Relaxed structures from a DFT study of C on Si's site near the interface of nitrided SiO2 on the polar faces of 4H-SiC

They can include metastable forms and reference structures, such as a clean host or a free molecule. Learned potentials proposed many of the starting structures, and made any amorphous part.

A periodic cell (C84H3N13O62Si121, charge +3, net moment 1 μB), relaxed in r2SCAN:
283
Lattice="11.0972 0 0 -0.4268 11.089 0 -0.4669 -0.38 26.8402" pbc="T T T"
C 7.931 0.672 0.527
C 2.055 2.105 0.704
C 6.207 6.484 0.721
C 3.091 7.338 0.71
N 7.971 8.61 0.742
N 11.03 0.144 0.788
C 10.079 2.954 0.779
C 1.204 4.968 0.804
N 4.98 1.393 0.928
N 5.31 9.585 0.863
N 7.04 3.585 0.973
N 4.158 4.309 0.968
N 9.116 5.746 0.978
N 2.44 10.313 0.993
Si -0.242 6.142 1.142
C 10.584 10.012 1.09
Si 7.016 9.966 1.221
Si 9.595 1.241 1.278
Si 6.646 1.891 1.338
Si 4.929 7.875 1.26
Si 1.713 0.462 1.423
Si 3.756 2.625 1.351
Si 0.741 3.304 1.407
Si 8.706 4.108 1.417
Si 5.796 4.758 1.434
Si 2.878 5.517 1.41
Si 7.958 7.019 1.375
Si 4.133 10.79 1.374
Si 1.93 8.696 1.522
C -0.14 8.97 1.76
C -0.098 6.307 3.118
C 9.704 1.116 3.166
C 6.72 1.849 3.236
C 5.01 7.772 3.187
C 10.302 9.182 3.211
C 7.161 10.008 3.156
C 1.595 0.396 3.279
C 3.724 2.602 3.257
C 0.749 3.328 3.272
C 8.828 4.067 3.284
C 5.856 4.825 3.299
C 2.879 5.566 3.279
C 7.995 7.042 3.257
C 2.072 8.528 3.345
C 4.168 10.745 3.268
Si 10.556 4.58 3.838
Si 9.725 7.488 3.837
Si 6.722 8.284 3.832
Si 8.887 10.455 3.762
Si 6.313 0.137 3.872
Si 3.324 0.889 3.912
Si 0.306 1.618 3.881
Si 8.413 2.34 3.876
Si 5.438 3.088 3.896
Si 2.458 3.834 3.898
Si 7.564 5.316 3.906
Si 4.585 6.065 3.89
Si 1.591 6.788 3.87
Si 3.778 9.016 3.905
Si 0.811 9.762 3.974
C 10.569 4.583 5.745
C 9.718 7.526 5.745
C 8.88 10.456 5.697
C 6.309 0.13 5.776
C 3.316 0.875 5.801
C 0.317 1.607 5.771
C 8.437 2.336 5.768
C 5.453 3.088 5.786
C 2.464 3.832 5.785
C 7.574 5.317 5.787
C 4.594 6.061 5.784
C 1.596 6.788 5.775
C 6.72 8.271 5.751
C 3.753 9.004 5.801
C 0.768 9.748 5.828
Si 1.608 0.385 6.419
Si 9.714 1.091 6.37
Si 6.733 1.851 6.407
Si 3.749 2.603 6.41
Si 0.751 3.342 6.382
Si 8.86 4.079 6.375
Si 5.871 4.819 6.41
Si 2.891 5.561 6.4
Si -0.106 6.298 6.389
Si 8.007 7.04 6.392
Si 5.028 7.774 6.418
Si 2.045 8.502 6.429
Si 10.146 9.243 6.395
Si 7.165 9.983 6.378
Si 4.177 10.727 6.421
C 1.604 0.371 8.293
C 9.707 1.093 8.256
C 6.725 1.86 8.299
C 3.75 2.607 8.292
C 0.75 3.339 8.272
C 8.85 4.086 8.257
C 5.867 4.821 8.302
C 2.895 5.563 8.285
C -0.117 6.307 8.272
C 8.005 7.041 8.294
C 5.018 7.772 8.311
C 2.029 8.505 8.325
C 10.137 9.252 8.293
C 7.153 9.989 8.283
C 4.162 10.728 8.315
Si -0.097 -0.116 8.934
Si 8.008 0.618 8.928
Si 5.02 1.363 8.944
Si 2.054 2.083 8.894
Si 10.114 2.827 8.854
Si 7.157 3.587 8.928
Si 4.168 4.327 8.949
Si 1.185 5.092 8.885
Si 9.291 5.798 8.925
Si 6.301 6.54 8.943
Si 8.436 8.762 8.935
Si 5.448 9.488 8.945
Si 3.315 7.272 8.962
Si 0.314 8.013 8.951
Si 2.455 10.23 8.962
C 10.096 2.833 10.706
C 1.178 5.11 10.748
C -0.097 -0.1 10.838
C 8.001 0.631 10.825
C 5.005 1.368 10.836
C 2.06 2.069 10.756
C 7.155 3.598 10.823
C 9.287 5.8 10.828
C 6.292 6.545 10.838
C 8.428 8.779 10.829
C 5.43 9.484 10.845
C 4.162 4.332 10.856
C 3.296 7.269 10.866
C 0.291 8.015 10.858
C 2.437 10.229 10.869
Si 0.733 3.346 11.161
Si 9.716 1.148 11.448
Si 8.875 4.07 11.448
Si 8.001 7.052 11.45
Si 1.596 0.399 11.522
Si 6.709 1.88 11.454
Si 3.713 2.609 11.481
Si 5.875 4.827 11.493
Si 2.851 5.545 11.508
Si -0.114 6.281 11.505
Si 4.997 7.755 11.51
Si 1.99 8.497 11.505
Si 10.126 9.284 11.492
Si 7.129 10.003 11.47
Si 4.149 10.731 11.479
C 0.751 3.319 12.883
C 9.739 1.167 13.34
C 6.699 1.883 13.315
C 8.013 7.056 13.307
C 7.122 10.007 13.349
C 3.704 2.612 13.377
C 8.919 4.044 13.36
C 5.922 4.829 13.398
C 2.837 5.5 13.438
C 4.983 7.721 13.424
C 1.98 8.478 13.381
C 10.124 9.31 13.393
C 4.15 10.71 13.361
C 1.604 0.411 13.497
C -0.113 6.245 13.451
Si 0.364 1.84 13.922
Si 2.218 3.739 13.919
Si -0.364 4.384 13.933
Si 7.675 5.334 13.947
Si 6.263 0.164 13.975
Si 3.341 0.89 14.032
Si 8.415 2.361 13.95
Si 5.432 3.132 14.022
Si 9.682 7.587 13.987
Si 6.71 8.265 13.997
Si 3.689 8.984 13.957
Si 8.81 10.556 13.971
Si 4.561 5.965 14.082
Si 1.572 6.735 14.125
Si 0.723 9.741 14.102
C 0.741 3.299 15.213
O 7.969 5.449 15.55
H 6.721 8.259 15.475
O 3.645 0.971 15.644
O 8.401 2.194 15.58
O 3.489 8.944 15.571
O 8.558 10.748 15.595
N 6.308 0.418 15.704
O 4.558 5.678 15.707
N 9.503 7.779 15.686
N 5.385 3.107 15.767
N 0.74 9.425 15.833
N 1.642 6.796 15.889
Si 7.929 0.762 16.231
Si 5.061 1.468 16.326
H 0.724 3.272 16.301
Si 2.141 8.441 16.335
Si 8.994 6.318 16.465
O 10.374 5.448 16.701
Si -0.628 8.785 16.727
Si 5.014 4.499 16.765
Si 0.616 6.256 17.225
O 6.129 5.173 17.729
O 0.031 7.693 17.738
O 7.904 0.886 17.8
O 3.897 3.929 17.826
O 8.226 6.761 17.777
O 9.742 9.702 17.831
O 4.898 1.524 17.93
O 2.596 8.423 17.853
Si 6.867 6.357 18.552
O 1.14 5.664 18.656
O 5.947 7.686 18.67
O 0.28 0.646 18.835
Si 3.98 2.598 18.774
O 2.505 1.99 18.994
Si 9.997 10.477 19.231
Si 7.605 0.395 19.312
O 6.016 10.346 19.333
Si 2.467 8.857 19.397
O 2.075 10.424 19.393
Si 1.713 0.737 19.596
Si 5.533 8.836 19.741
O 8.993 -0.231 19.806
O 7.407 5.833 19.972
O 3.947 8.769 20.021
O 10.1 6.239 20.117
Si 0.642 6.399 20.07
O 1.421 7.843 20.118
O 7.392 1.744 20.168
O 4.63 2.845 20.217
O -0.398 9.79 20.557
Si 8.78 5.535 20.782
O 8.898 3.907 20.895
O 6.247 8.421 21.125
O 1.394 0.842 21.195
Si 7.896 2.72 21.374
O 1.088 5.704 21.47
Si 5.101 2.628 21.744
Si 0.173 10.649 21.833
O 6.521 3.385 21.948
O 5.391 1.076 22.14
O 7.524 10.451 22.149
O 8.575 6.143 22.262
O 8.631 1.842 22.53
Si 6.57 9.2 22.485
O 3.925 3.127 22.725
O 10.483 0.016 22.773
O 1.204 9.866 22.815
Si 8.932 0.317 22.991
Si 1.25 5.816 23.064
O 5.235 9.774 23.194
Si 5.217 0.205 23.487
Si 7.71 6.641 23.512
O 2.375 6.907 23.469
O 7.317 8.193 23.463
O 1.749 4.373 23.57
O 6.358 5.752 23.68
O 3.658 0.217 23.833
O -0.062 6.231 23.922
Si 3.123 3.664 24.002
Si 1.994 10.341 24.149
O 8.586 -0.029 24.564
O 4.125 4.696 24.747
O 6.069 0.794 24.764
Si 5.24 5.852 24.821
O 8.6 6.562 24.848
Si 2.948 7.535 24.83
O 4.548 7.32 24.85
O 2.61 2.528 25.044
O 2.537 9.069 24.963
O 1.484 0.104 25.158
O -0.103 2.087 25.238
Si 10.04 5.964 25.163
O 9.862 4.365 25.341
O 8.184 2.308 25.358
Si 7.529 0.804 25.471
Si 1.405 1.639 25.653
Si 9.659 2.841 25.776
O 6.035 5.727 26.232
O 2.376 6.75 26.154
H 0.852 4.532 26.556
O -0.544 6.645 26.578

A periodic cell (C84H3N13O62Si121, charge +4), relaxed in r2SCAN:
283
Lattice="11.0972 0 0 -0.4268 11.089 0 -0.4669 -0.38 26.8402" pbc="T T T"
C 7.975 0.644 0.545
C 3.205 7.248 0.63
C 2.039 2.019 0.709
C 6.241 6.422 0.724
C 10.111 2.874 0.785
C 1.226 4.92 0.79
N 8.133 8.591 0.782
N 5.004 1.369 0.922
N 5.349 9.555 0.866
N 7.051 3.548 0.959
N 4.158 4.245 0.952
N 9.141 5.665 0.963
C 9.264 9.071 1.035
N 2.491 10.276 0.966
N 10.634 11.005 1.08
Si -0.217 6.075 1.151
Si 9.705 1.13 1.333
Si 5.005 7.824 1.273
Si 6.98 10.049 1.273
Si 1.641 0.363 1.428
Si 6.667 1.872 1.351
Si 3.741 2.569 1.352
Si 0.759 3.25 1.407
Si 8.725 4.02 1.415
Si 5.789 4.709 1.415
Si 2.904 5.453 1.389
Si 7.938 6.83 1.381
Si 4.165 10.796 1.37
Si 2.292 8.653 1.458
C 10.128 9.816 1.689
C -0.118 6.354 3.076
C 9.672 1.153 3.229
C 6.711 1.851 3.245
C 7.979 7.059 3.218
C 4.987 7.77 3.182
C 2.001 8.525 3.238
C 10.156 9.388 3.185
C 7.139 10.016 3.168
C 1.621 0.411 3.293
C 3.719 2.597 3.253
C 0.74 3.337 3.27
C 8.816 4.073 3.279
C 5.849 4.824 3.28
C 2.872 5.564 3.251
C 4.157 10.747 3.258
Si 10.538 4.591 3.83
Si 1.574 6.781 3.829
Si 9.71 7.577 3.777
Si 6.7 8.29 3.839
Si 6.285 0.15 3.889
Si 3.315 0.896 3.923
Si 0.297 1.626 3.897
Si 8.399 2.361 3.903
Si 5.427 3.091 3.896
Si 2.449 3.83 3.893
Si 7.554 5.318 3.9
Si 4.573 6.054 3.883
Si 3.756 9.031 3.888
Si 0.76 9.798 3.905
Si 8.817 10.544 3.879
C 10.551 4.605 5.732
C 1.579 6.801 5.734
C 9.699 7.566 5.696
C 6.698 8.289 5.743
C 6.283 0.142 5.781
C 3.302 0.887 5.804
C 0.299 1.622 5.78
C 8.412 2.363 5.786
C 5.436 3.102 5.784
C 2.449 3.843 5.776
C 7.557 5.338 5.775
C 4.577 6.07 5.769
C 3.716 9.014 5.774
C 0.733 9.754 5.774
C 8.829 10.497 5.762
Si 1.587 0.394 6.404
Si 9.689 1.127 6.4
Si 6.71 1.87 6.416
Si 3.731 2.617 6.411
Si 0.733 3.36 6.378
Si 8.84 4.103 6.377
Si 5.854 4.834 6.405
Si 2.871 5.574 6.385
Si -0.129 6.327 6.36
Si 7.992 7.064 6.375
Si 5.002 7.783 6.405
Si 2.007 8.514 6.405
Si 10.117 9.269 6.39
Si 7.128 10.002 6.406
Si 4.149 10.742 6.421
C -0.134 6.327 8.248
C 1.585 0.377 8.281
C 9.69 1.115 8.273
C 6.706 1.872 8.303
C 3.733 2.62 8.289
C 0.732 3.356 8.267
C 8.834 4.105 8.255
C 5.852 4.835 8.294
C 2.876 5.578 8.27
C 7.992 7.059 8.278
C 4.997 7.787 8.296
C 2.007 8.518 8.303
C 10.12 9.268 8.285
C 7.127 10.001 8.296
C 4.143 10.736 8.311
Si -0.115 -0.1 8.932
Si 7.988 0.634 8.934
Si 5 1.375 8.942
Si 2.034 2.095 8.884
Si 10.096 2.849 8.857
Si 7.139 3.603 8.925
Si 4.15 4.342 8.94
Si 1.165 5.111 8.871
Si 9.275 5.817 8.914
Si 6.284 6.556 8.93
Si 3.294 7.286 8.947
Si 0.295 8.029 8.939
Si 8.418 8.778 8.932
Si 5.425 9.499 8.947
Si 2.434 10.241 8.952
C 10.082 2.849 10.707
C 1.163 5.124 10.737
C -0.11 -0.089 10.836
C 7.986 0.643 10.828
C 4.99 1.378 10.833
C 2.045 2.078 10.751
C 7.141 3.611 10.82
C 4.148 4.344 10.849
C 9.274 5.814 10.82
C 6.279 6.558 10.828
C 0.278 8.027 10.848
C 8.416 8.791 10.825
C 5.413 9.493 10.845
C 3.282 7.281 10.854
C 2.421 10.239 10.861
Si 0.717 3.363 11.154
Si 9.703 1.161 11.447
Si 8.86 4.084 11.445
Si 7.988 7.064 11.445
Si 1.582 0.408 11.52
Si 6.694 1.892 11.454
Si 3.699 2.621 11.477
Si 5.861 4.841 11.488
Si 2.837 5.557 11.5
Si -0.127 6.294 11.497
Si 4.982 7.765 11.506
Si 1.976 8.508 11.498
Si 10.113 9.294 11.489
Si 7.114 10.013 11.469
Si 4.133 10.742 11.477
C 0.751 3.321 12.878
C 9.73 1.175 13.339
C 6.689 1.892 13.314
C 8.004 7.064 13.303
C 7.113 10.013 13.347
C 3.697 2.621 13.374
C 8.913 4.05 13.356
C 5.914 4.837 13.395
C 2.831 5.507 13.433
C -0.119 6.25 13.444
C 4.974 7.726 13.42
C 1.971 8.484 13.374
C 10.116 9.316 13.391
C 4.141 10.718 13.358
C 1.596 0.416 13.495
Si 0.353 1.848 13.922
Si 2.208 3.748 13.92
Si -0.374 4.394 13.934
Si 7.666 5.343 13.948
Si 6.253 0.173 13.978
Si 3.331 0.9 14.036
Si 8.404 2.369 13.955
Si 5.422 3.142 14.027
Si 9.672 7.596 13.989
Si 6.699 8.273 13.998
Si 3.679 8.993 13.955
Si 8.8 10.563 13.972
Si 4.551 5.972 14.09
Si 1.563 6.744 14.124
Si 0.714 9.747 14.106
C 0.729 3.309 15.209
O 7.967 5.452 15.548
H 6.711 8.264 15.476
O 3.64 0.98 15.645
O 8.394 2.197 15.582
O 3.483 8.951 15.568
O 8.553 10.751 15.594
N 6.303 0.423 15.704
O 4.555 5.678 15.712
N 9.5 7.778 15.688
N 5.379 3.112 15.769
N 0.737 9.425 15.833
N 1.642 6.8 15.885
Si 7.925 0.762 16.235
Si 5.057 1.473 16.33
H 0.709 3.282 16.297
Si 2.141 8.445 16.34
Si 8.998 6.314 16.467
O 10.381 5.446 16.691
Si -0.629 8.782 16.731
Si 5.017 4.502 16.777
Si 0.621 6.252 17.225
O 6.139 5.171 17.735
O 0.037 7.689 17.737
O 7.904 0.875 17.804
O 3.909 3.928 17.845
O 8.241 6.747 17.788
O 9.742 9.698 17.835
O 4.906 1.523 17.934
O 2.601 8.419 17.855
O 1.156 5.655 18.648
Si 6.884 6.346 18.568
O 5.969 7.676 18.687
O 0.301 0.631 18.839
Si 3.994 2.594 18.789
O 2.521 1.983 19.011
Si 10.012 10.468 19.236
Si 7.62 0.385 19.32
Si 2.483 8.843 19.405
O 6.034 10.334 19.354
O 2.093 10.41 19.409
Si 1.731 0.724 19.605
O 9.012 -0.229 19.815
Si 5.549 8.823 19.756
O 7.429 5.822 19.989
O 3.963 8.752 20.026
O 10.121 6.221 20.103
Si 0.661 6.379 20.07
O 1.444 7.819 20.127
O 7.409 1.735 20.177
O 4.649 2.828 20.234
O -0.383 9.773 20.56
Si 8.811 5.519 20.783
O 8.924 3.893 20.908
O 6.255 8.404 21.145
O 1.408 0.827 21.205
Si 7.924 2.703 21.382
O 1.085 5.672 21.478
Si 5.134 2.603 21.755
Si 0.197 10.626 21.834
O 6.551 3.364 21.965
O 5.427 1.05 22.15
O 7.555 10.425 22.163
O 8.651 6.137 22.271
O 8.664 1.819 22.535
Si 6.597 9.179 22.5
O 10.515 -0.018 22.793
O 3.97 3.092 22.757
O 1.24 9.84 22.808
Si 8.965 0.295 22.995
Si 1.299 5.79 23.063
O 5.274 9.756 23.231
O 2.433 6.893 23.415
Si 5.249 0.189 23.501
Si 7.78 6.628 23.516
O 7.347 8.168 23.478
O 1.818 4.364 23.593
O 6.453 5.701 23.689
O 3.69 0.197 23.848
Si 3.178 3.636 24.034
O 0.029 6.214 23.99
Si 2.025 10.315 24.141
O 8.616 -0.042 24.576
O 6.095 0.785 24.786
O 4.206 4.656 24.781
Si 5.316 5.823 24.805
O 4.62 7.293 24.78
Si 3.025 7.516 24.763
O 8.678 6.588 24.861
O 2.581 9.035 24.951
O 2.64 2.509 25.08
O 1.51 0.069 25.152
O -0.071 2.079 25.221
Si 10.1 5.962 25.199
O 8.212 2.302 25.369
O 9.898 4.365 25.408
Si 7.562 0.797 25.474
Si 1.426 1.6 25.654
Si 9.695 2.815 25.785
O 2.486 6.694 26.097
O 6.139 5.806 26.211
H 0.862 4.483 26.542
O -0.528 6.669 26.654

A periodic cell (C84H3N13O62Si121, charge +4), relaxed in r2SCAN:
283
Lattice="11.0972 0 0 -0.4268 11.089 0 -0.4669 -0.38 26.8402" pbc="T T T"
C 7.931 0.694 0.495
C 2.026 2.084 0.687
C 10.095 2.948 0.746
C 3.117 7.349 0.701
N 7.553 8.473 0.723
N 11.01 0.142 0.786
C 1.231 4.956 0.795
N 4.951 1.446 0.92
N 7.087 3.505 0.916
N 4.098 4.269 0.924
N 9.168 5.707 0.949
C 6.601 7.557 0.885
N 5.225 9.767 0.858
N 2.4 10.335 0.995
Si 5.784 4.651 1.133
C 10.57 10.011 1.091
Si -0.175 6.13 1.153
Si 6.912 10.115 1.193
Si 9.6 1.248 1.265
Si 6.637 1.874 1.329
Si 3.703 2.628 1.347
Si 4.858 8.097 1.29
Si 1.673 0.471 1.437
Si 0.746 3.298 1.395
Si 8.727 4.059 1.397
Si 2.893 5.517 1.401
Si 4.054 10.894 1.396
Si 8.154 6.951 1.505
Si 1.919 8.717 1.529
C -0.161 8.97 1.762
C 5.885 4.915 3.086
C -0.08 6.323 3.113
C 7.163 10.032 3.107
C 9.702 1.136 3.151
C 6.715 1.867 3.213
C 3.709 2.632 3.242
C 4.999 7.848 3.184
C 10.305 9.205 3.218
C 1.585 0.421 3.286
C 0.749 3.345 3.259
C 8.834 4.078 3.257
C 2.889 5.59 3.257
C 8.064 7.08 3.305
C 2.067 8.556 3.345
C 4.14 10.795 3.277
Si 5.439 3.145 3.814
Si 10.564 4.593 3.831
Si 4.602 6.103 3.817
Si 6.731 8.319 3.828
Si 8.892 10.479 3.752
Si 6.295 0.168 3.865
Si 3.31 0.931 3.927
Si 0.301 1.643 3.883
Si 8.412 2.355 3.863
Si 2.456 3.863 3.89
Si 7.57 5.33 3.861
Si 1.609 6.808 3.868
Si 9.779 7.516 3.884
Si 3.76 9.068 3.921
Si 0.811 9.792 3.984
C 8.437 2.359 5.748
C 5.456 3.135 5.724
C 10.569 4.607 5.733
C 7.57 5.338 5.746
C 4.608 6.085 5.728
C 6.727 8.299 5.731
C 8.878 10.478 5.683
C 6.307 0.153 5.759
C 3.312 0.907 5.803
C 0.314 1.632 5.766
C 2.461 3.861 5.77
C 1.603 6.812 5.766
C 9.738 7.55 5.764
C 3.75 9.034 5.801
C 0.769 9.775 5.83
Si 1.605 0.414 6.42
Si 9.71 1.116 6.361
Si 6.727 1.886 6.376
Si 3.751 2.641 6.388
Si 0.749 3.368 6.375
Si 8.857 4.103 6.355
Si 5.871 4.85 6.381
Si 2.902 5.587 6.377
Si -0.096 6.317 6.393
Si 8.011 7.061 6.376
Si 5.03 7.796 6.395
Si 2.043 8.527 6.43
Si 10.149 9.272 6.4
Si 7.164 10.011 6.369
Si 4.172 10.758 6.418
C 9.705 1.114 8.244
C 8.849 4.108 8.238
C 1.603 0.393 8.29
C 6.721 1.885 8.273
C 3.756 2.633 8.272
C 0.752 3.362 8.262
C 5.869 4.843 8.276
C 2.902 5.586 8.265
C -0.11 6.325 8.269
C 8.006 7.059 8.276
C 5.019 7.79 8.289
C 2.03 8.525 8.32
C 10.137 9.275 8.291
C 7.152 10.009 8.269
C 4.162 10.751 8.307
Si 10.112 2.851 8.84
Si -0.1 -0.092 8.929
Si 8.004 0.642 8.91
Si 5.02 1.387 8.929
Si 2.056 2.107 8.881
Si 7.155 3.61 8.908
Si 4.172 4.351 8.932
Si 1.191 5.114 8.874
Si 9.292 5.817 8.912
Si 6.301 6.56 8.925
Si 3.317 7.293 8.949
Si 0.314 8.034 8.945
Si 8.434 8.783 8.923
Si 5.447 9.507 8.93
Si 2.454 10.252 8.954
C 2.062 2.087 10.746
C 10.095 2.852 10.693
C 1.181 5.128 10.738
C -0.099 -0.082 10.832
C 7.998 0.649 10.809
C 5.005 1.386 10.822
C 7.154 3.616 10.806
C 4.163 4.35 10.842
C 9.286 5.816 10.817
C 6.292 6.562 10.823
C 8.427 8.795 10.817
C 5.428 9.499 10.831
C 3.297 7.286 10.855
C 0.29 8.032 10.851
C 2.435 10.246 10.861
Si 0.73 3.366 11.149
Si 9.713 1.167 11.437
Si 6.708 1.898 11.441
Si 8.872 4.087 11.438
Si 8 7.069 11.44
Si 1.594 0.415 11.514
Si 3.714 2.628 11.47
Si 5.875 4.845 11.481
Si 2.853 5.562 11.5
Si -0.115 6.297 11.496
Si 4.996 7.771 11.501
Si 1.989 8.513 11.498
Si 10.124 9.299 11.485
Si 7.127 10.02 11.455
Si 4.148 10.747 11.467
C 0.755 3.325 12.872
C 9.737 1.18 13.33
C 6.699 1.895 13.302
C 8.012 7.069 13.298
C 7.122 10.019 13.334
C 4.15 10.719 13.349
C 3.705 2.624 13.365
C 8.919 4.054 13.352
C 5.922 4.84 13.386
C 2.839 5.511 13.433
C -0.115 6.254 13.444
C 4.984 7.731 13.416
C 1.978 8.486 13.375
C 10.123 9.32 13.386
C 1.602 0.42 13.488
Si 0.36 1.852 13.915
Si 8.411 2.372 13.949
Si 2.215 3.751 13.914
Si -0.367 4.397 13.931
Si 7.671 5.348 13.941
Si 6.262 0.176 13.964
Si 3.338 0.902 14.022
Si 5.431 3.144 14.016
Si 9.676 7.601 13.99
Si 6.708 8.28 13.99
Si 3.685 8.996 13.954
Si 8.809 10.567 13.961
Si 4.562 5.976 14.084
Si 1.566 6.744 14.125
Si 0.719 9.751 14.103
C 0.737 3.311 15.204
O 7.954 5.465 15.544
H 6.72 8.278 15.467
O 3.642 0.978 15.631
O 8.399 2.194 15.577
O 3.482 8.949 15.568
O 8.561 10.749 15.584
N 6.308 0.421 15.691
O 4.568 5.681 15.706
N 9.488 7.792 15.69
N 5.386 3.109 15.758
N 0.734 9.427 15.832
N 1.63 6.798 15.888
Si 7.929 0.757 16.224
Si 5.06 1.469 16.314
H 0.718 3.284 16.292
Si 2.136 8.441 16.334
Si 8.982 6.324 16.467
O 10.365 5.452 16.68
Si -0.638 8.797 16.735
Si 5.016 4.494 16.766
Si 0.597 6.259 17.229
O 6.135 5.143 17.741
O 0.01 7.693 17.739
O 7.905 0.85 17.795
O 3.886 3.918 17.811
O 8.23 6.737 17.799
O 9.753 9.724 17.846
O 4.892 1.514 17.916
O 2.586 8.395 17.851
Si 6.873 6.322 18.577
O 1.088 5.656 18.669
O 5.939 7.641 18.685
Si 3.975 2.588 18.761
O 0.257 0.664 18.9
O 2.508 1.975 19.014
Si 7.588 0.358 19.301
O 6.007 10.303 19.33
Si 9.986 10.478 19.264
Si 2.447 8.839 19.392
O 2.049 10.403 19.367
Si 1.714 0.723 19.619
Si 5.513 8.798 19.744
O 8.971 -0.254 19.832
O 7.415 5.795 19.999
O 3.926 8.75 20.018
Si 0.627 6.384 20.099
O 1.389 7.837 20.117
O 7.353 1.707 20.153
O 4.652 2.84 20.19
O 10.088 6.201 20.248
O -0.409 9.779 20.587
O 8.889 3.834 20.927
Si 8.753 5.464 20.853
O 6.207 8.368 21.131
O 1.443 0.794 21.232
Si 7.876 2.645 21.379
O 1.161 5.701 21.475
Si 5.095 2.577 21.714
Si 0.203 10.609 21.861
O 6.513 3.327 21.972
O 5.388 1.018 22.093
O 7.651 10.206 22.234
O 8.463 5.974 22.368
O 8.579 1.701 22.504
Si 6.548 9.072 22.521
O 3.891 3.041 22.677
O 10.533 -0.006 22.826
O 1.229 9.793 22.833
Si 8.962 0.209 23.007
Si 1.335 5.784 23.065
O 5.257 9.753 23.218
Si 5.222 0.183 23.463
O 2.533 6.798 23.49
O 7.066 7.953 23.527
O 1.73 4.303 23.556
Si 7.683 6.491 23.667
O 3.666 0.193 23.822
O 0.049 6.258 23.942
Si 3.084 3.546 23.959
O 6.524 5.47 24.187
Si 2.044 10.268 24.152
O 8.595 -0.056 24.596
O 6.075 0.817 24.726
O 4.084 4.525 24.755
Si 3.07 7.454 24.85
O 8.728 6.667 24.885
O 2.704 9.008 24.913
O 2.576 2.41 24.994
Si 5.226 5.572 25.116
O 4.644 7.103 25.064
O 1.507 -0.007 25.184
O -0.114 2.023 25.212
Si 10.138 5.982 25.165
O 8.203 2.327 25.314
O 9.913 4.376 25.32
Si 7.532 0.833 25.43
Si 1.385 1.544 25.634
Si 9.683 2.842 25.735
O 2.361 6.763 26.167
H 0.878 4.52 26.548
O -0.481 6.648 26.607
O 5.583 5.276 26.695
